DFT results

Compound, System, Theory, Hole mass (harmonic mean over directions) [m_e], Energy relative to the unstrained cell [meV/atom], "Uniaxial stress, positive in tension [N/m]"
WMoS4, "sheet, +2% uniaxial strain in its plane, at right angles to a shortest lattice vector, other dimensions held", DFT-r2SCAN, 2.039, 5.006, 2.784